Computed values

r2SCAN+SOC gives an indium substitutional on tin (InSn) in YRh2Sn [I4/mmm] (1-in-8 replacement) a substitution energy of 0.0 eV.
r2SCAN+rVV10 predicts that S substituting for O (site 1 of 3) in WO3 [Pbcm] (1 in 24) has a substitution energy of 3.7 eV.
HSE06 hybrid DFT gives Sr4CaZn [P4/mmm] an electronic DOS in a window of about ±0.2 eV centered on the Fermi energy of 0.928 states/eV per atom.
HISS predicts that a (111) film of CmPd3 (about 7 Å thick) (remark: not the ground state) has a magnetic moment per atom of 1.8 μ_B/atom.
r2SCAN meta-GGA gives Hg3BiI3 [Pm] a ΔHf of -0.3 eV atom⁻¹.
HSE06 hybrid DFT gives a barium substitutional on lanthanum (BaLa) in La2CuO4 [Cmce] (1-in-8 replacement) (remark: doubtful: a missing or small moment may come from starting with too little spin, or none) a substitution energy of 2.8 eV.
DFT-LDA gives a neutral palladium monovacancy (VPd) (13-fold site) in Pd3Ag2Al [C2/m] (36 atoms per supercell, pure elements as reference) (remark: doubtful: it includes the strain energy of another functional's geometry) an E_form of 1.8 eV.
rVV10 predicts that ZrMoS2Te2 [Cm] has a ΔHf of -0.8 eV atom⁻¹.